Computed values

## tetragonal LiBSe2 (space group No. 122), -1.5% uniaxial strain along [001], other dimensions held
rSCAN results
calculated band gap: 2.31 eV

## orthorhombic TiZr2C2 (space group No. 71), on the lattice of HfZr2C2
DFT-r2SCAN results
calculated band gap: 0.00 eV

## cubic Na3VTe4 (space group No. 215)
DFT (LDA) results
calculated band gap: 0.96 eV

## C10H12N2 (space group P21/c)
rVV10 results
calculated band gap: 3.83 eV

## rhombohedral YNiAl4Sn2 (space group No. 166)
DFT-HSE06 results
calculated band gap: 0.00 eV

## orthorhombic indium tantalate (space group No. 63), -2.4% biaxial strain in the (001) plane
rMGGAC results
calculated band gap: 3.86 eV

## monoclinic MgCs2SiTeSe3 (space group No. 8)
DFT-HSE06 results
calculated band gap: 3.13 eV

## rhombohedral SrTiH4 (space group No. 166)
DFT-HSE06 results
calculated band gap: 0.00 eV

## cubic HfAu4Zn (space group No. 216)
OFR2 results
calculated band gap: 0.00 eV

## orthorhombic PuGe (space group No. 62), +1.5% biaxial strain in the (100) plane, other dimensions held
HSE12 results
calculated band gap: 0.00 eV

## barite-type barium chromate
DFT (LDA) results
calculated band gap: 2.76 eV
measured: band gap = 2.63 eV

## TaNb2Cr2N5 (space group Imm2)
DFT-HSE06 results
calculated band gap: 0.00 eV

## orthorhombic BeMg2SeTe2 (space group No. 44), -1.2% biaxial strain in the (010) plane
DFT-HSE06 results
calculated band gap: 2.40 eV

## ScBi3Sb2Te9 (space group P3m1), +1% uniaxial strain along [11-20]
HSE06+D3 results
calculated band gap: 0.62 eV

## trigonal Ba3Sc2HfO9 (space group No. 164), -1% biaxial strain in the (0001) plane
DFT-r2SCAN results
calculated band gap: 0.00 eV

## orthorhombic Cu2InSn (space group No. 65)
LAK results
calculated band gap: 0.00 eV

## rhombohedral Sn3Te4 (space group No. 166)
HSE12s results
calculated band gap: 0.00 eV

## tetragonal Ta2MnCuPt12 (space group No. 139), +1% biaxial strain in the (001) plane, other dimensions held
DFT-PBEsol results
calculated band gap: 0.00 eV

## monoclinic Ba3Sc2Bi4 (space group No. 12), -1.5% biaxial strain in the (100) plane
WC results
calculated band gap: 0.31 eV

## KZn2I5 (space group C2)
HISS+SOC results
calculated band gap: 4.09 eV

## orthorhombic FeCoSi (space group No. 62)
DFT-HSE06 results
calculated band gap: 0.00 eV

## hexagonal CsZnP (space group No. 187), -2.4% uniaxial strain along [1-100]
DFT-HSE06 results
calculated band gap: 1.33 eV

## tetragonal CoNi4 (space group No. 139)
HSE12s results
calculated band gap: 0.00 eV

## Sr2ScAuO6 (space group Fm-3m), at 6 GPa
PBEsol0 results
calculated band gap: 4.11 eV

## AlGa3Se4Te2 (space group Cm)
DFT-HSE06 results
calculated band gap: 1.74 eV

## monoclinic Ba2GeSe2S2 (space group No. 11), on the lattice of Ba2SiSe2S2
DFT-HSE06 results
calculated band gap: 2.73 eV

## monoclinic C6H6INO (space group No. 4)
r2SCAN+D3(BJ) results
calculated band gap: 3.57 eV

## NICl6 (space group P-421m)
M08-SO results
calculated band gap: 5.49 eV

## CdHg2S2Se (space group C2)
DFT-HSE06 results
calculated band gap: 1.66 eV

## monoclinic BaTiS4 (space group No. 15), +2% biaxial strain in the (100) plane, other dimensions held
DFT-PBEsol results
calculated band gap: 1.25 eV

## monoclinic GeC2O4 (space group No. 15)
B1WC results
calculated band gap: 3.93 eV

## monoclinic Sr2BiSbO6 (space group No. 12)
HSE06@PBE results
calculated band gap: 3.02 eV